Benchmark for TlPdF3 (Pm-3m)

Density
- calculated, DFT-r2SCAN: 7.68 g/cm³
- calculated, DFT-HSE06: 7.49 g/cm³
- experiment: 7.67 g/cm³ (perovskite, X-ray)

Lattice constant a
- calculated, DFT-r2SCAN: 4.273 Å
- experiment: 4.301 Å (cubic perovskite)
- experiment: 4.3 Å (perovskite)